formula  case  functional  remark  relative enthalpy at 298 K (vs. separated reactants) [kJ mol⁻¹]
pre-reaction complex of the gas-phase ligand exchange Mo(CH3)3F3 + Al(CH3)3 → Mo(CH3)4F2 + Al(CH3)2F  multiplicity = 1  r2SCAN-D4//ωB97X-D3(BJ)  not checked against measurements  -65.3
the reactant complex of the gas-phase protolysis Pt(CH3)CpF2 + HF → PtCpF3 + CH4  singlet  PW6B95-D3(BJ)//ωB97X-D3(BJ)  not checked against measurements  -63.6
reactant complex of the gas-phase ligand exchange Cu(hfac)(cod) + AlH3 → CuH(cod) + AlH2(hfac)  singlet; cod: 1,5-cyclooctadiene, hfac: hexafluoroacetylacetonate  ωB97M-V//ωB97X-D3(BJ)  not checked against measurements  -70.8
post-reaction complex of the ligand exchange RuH(O)F3 + SiH4 → RuH2(O)F2 + SiH3F in the gas phase  multiplicity = 1  ωB97M-V//ωB97X-D3(BJ)  not checked against measurements; a species has a lower, rearranged form  -186.7
the reactant complex of the gas-phase protolysis Ir(acac)(cod) + H2O2 → Ir(OOH)(cod) + Hacac  singlet; Hacac: acetylacetone (enol), acac: acetylacetonate, cod: 1,5-cyclooctadiene  PBE0-D3(BJ)//ωB97X-D3(BJ)  not checked against measurements  -29.5
gas-phase product complex Mo(CH3C(O)O)F5·HF from the protonolysis MoF6 + CH3C(O)OH  multiplicity = 1  PW6B95-D3(BJ)//ωB97X-D3(BJ)  not checked against measurements  -1.7
pre-reaction complex of the gas-phase ligand exchange RhCl3 + SiH(CH3)3 → RhHCl2 + SiCl(CH3)3  multiplicity = 1  r2SCAN-D4//ωB97X-D3(BJ)  not checked against measurements; a ground state's spin is unsure  -145.9
the product complex of the gas-phase ligand exchange TaHBr4 + AlH3 → TaH2Br3 + AlH2Br  singlet  PW6B95-D3(BJ)//ωB97X-D3(BJ)  not checked against measurements  -164.5
the reactant complex of the gas-phase insertion AlF3 + SiHCl → Al(SiHClF)F2  singlet  r2SCAN-D4//ωB97X-D3(BJ)  not checked against measurements  -137.0
pre-reactive complex for the protonolysis reaction Ga(OH)F2 + H2O → Ga(OH)2F + HF in the gas phase  multiplicity = 1  PBE0-D3(BJ)//ωB97X-D3(BJ)  not checked against measurements  -88.2
intermediate in the homogeneous gas-phase conversion of Ta(OH)2Br3 and H2O into Ta(OH)3Br2 and HBr via protolysis  singlet spin state, no reacting bonds other than H–O (old) and Ta–O (new)  ωB97M-V//ωB97X-D3(BJ)  not checked against measurements  -10.1
intermediate of the gas-phase ligand exchange VOCl3 + Al(N(CH3)2)3 → VO(N(CH3)2)Cl2 + Al(N(CH3)2)2Cl  2S+1 = 1, both reactant-side and product-side bonds present  r2SCAN-D4//ωB97X-D3(BJ)  not checked against measurements  -126.6
reactant complex of the gas-phase abstraction Cu(P(CH3)3)(acac) + O → Cu(CH3C(O)CHC(CH2)O)(P(CH3)3) + OH  triplet; acac: acetylacetonate  ωB97M-V//ωB97X-D3(BJ)  not checked against measurements  -160.1
pre-reaction complex of the gas-phase ligand exchange TaF5 + Ga(CH3)3 → Ta(CH3)F4 + Ga(CH3)2F  multiplicity = 1  r2SCAN-D4//ωB97X-D3(BJ)  not checked against measurements  -28.1
reactant complex of the gas-phase abstraction Ni(dmap)2 + CH3 → Ni(CH3N(CH3)CHCH(CH3)O)(dmap) + CH4  doublet; dmap: 1-dimethylamino-2-propoxide  PW6B95-D3(BJ)//ωB97X-D3(BJ)  not checked against measurements  -12.0
product complex of the gas-phase protolysis W((CH3)3CN)2(N(CH3)2)2 + HI → W((CH3)3CN)2(N(CH3)2)I + HN(CH3)2  multiplicity = 1  ωB97M-V//ωB97X-D3(BJ)  not checked against measurements  -128.2
product complex of the gas-phase ligand exchange Rh(hfac)(CO)2 + SiH3N(CH3)2 → Rh(N(CH3)2)(CO)2 + SiH3OC(CF3)(CHC(CF3)(O))  singlet; hfac: hexafluoroacetylacetonate  ωB97M-V//ωB97X-D3(BJ)  not checked against measurements  -25.5
post-reactive complex in the gas-phase abstraction reaction of O atoms with Zn(C2H5)2 to give Zn(C2H4)(C2H5) and OH  spin triplet  r2SCAN-D4//ωB97X-D3(BJ)  not checked against measurements  -248.0
intermediate in the gas-phase ligand-exchange reaction AlF3 + BBr3 → AlBrF2 + BBr2F  2S+1 = 1, both reactant-side and product-side bonds present  PBE0-D3(BJ)//ωB97X-D3(BJ)  not checked against measurements  -72.5
reactant complex of the gas-phase ligand exchange Ti(N(CH3)2)2Cl2 + BH3 → TiH(N(CH3)2)2Cl + BH2Cl  multiplicity = 1  PW6B95-D3(BJ)//ωB97X-D3(BJ)  not checked against measurements  -38.1
intermediate of the gas-phase ligand exchange Rh(EtCp)(chd) + AlH3 → RhH(chd) + AlH2(EtCp)  singlet, with both the old and the new bonds; chd: 1,3-cyclohexadiene  ωB97M-V//ωB97X-D3(BJ)  not checked against measurements  -73.5
the reactant complex of the gas-phase abstraction Rh(EtCp)(CO)2 + F → Rh(cyclo[C(CH2CH2)CHCHCHCH])(CO)2 + HF  doublet  PW6B95-D3(BJ)//ωB97X-D3(BJ)  not checked against measurements  -194.4
HfCl4·(CH3)3CNH2 adduct preceding gas-phase protolysis to Hf((CH3)3CNH)Cl3 and HCl  multiplicity = 1  PW6B95-D3(BJ)//ωB97X-D3(BJ)  not checked against measurements  -97.1
precursor complex for gas-phase oxidative addition, Rh(Me-amd)(CO) + SiH2Cl2 → RhH(Me-amd)(SiHCl2)(CO)  singlet; Me-amd: N,N'-dimethylacetamidinate  PBE0-D3(BJ)//ωB97X-D3(BJ)  not checked against measurements  -98.2